Simulation summary

- Na2ScInS4 (P2/m, #10): r2SCAN electron band mass 0.48 mₑ
- YCl3·6H2O (P2/c, #13): r²SCAN+rVV10 electron band mass 0.50 mₑ
- CsKFe4S6 (Amm2, #38): r2SCAN electron band mass 19.00 mₑ
- BaMnUO6 (P312, #149): r²SCAN+U electron band mass 10.00 mₑ
- MgSe2 (Pnnm): r2SCAN electron band mass 0.46 mₑ
- AuScS2 (C2/c): r2SCAN electron band mass 0.50 mₑ
- C14S4F8 (P2_1/c, #14): r²SCAN+rVV10 electron band mass 3.70 mₑ
- MgH2P2O6·4H2O (P-1, #2): r²SCAN+rVV10 electron band mass 0.96 mₑ